Calculated properties

Boltzmann equation in r2SCAN run on ZnTiN2 in P-4m2, temperature: 300 finished: r2SCAN direction-averaged lattice thermal conductivity κ_L at 300 K = 39.3 W/(m K)